Simulation summary

La3RuRh [P21/c] was studied in r2SCAN, where its mean Bader charge (La) equals 1.07 e, its mean Bader charge (Ru) equals -1.52 e and its mean Bader charge (Rh) equals -1.70 e. juangodoyite Na2Cu(CO3)2 was studied in r2SCAN+U, where its mean Bader charge (Na) equals 0.90 e, its mean Bader charge (Cu) equals 1.23 e, its mean Bader charge (C) equals 2.36 e and its mean Bader charge (O) equals -1.29 e. Within r2SCAN+rVV10, TeS2O8 [#12] is found to have a mean Bader charge (Te) of 2.48 e, a mean Bader charge (S) of 4.00 e and a mean Bader charge (O) of -1.31 e. Within r2SCAN, RhTaO4 [Cmmm] is found to have a mean Bader charge (Rh) of 1.49 e, a mean Bader charge (Ta) of 3.02 e and a mean Bader charge (O) of -1.13 e.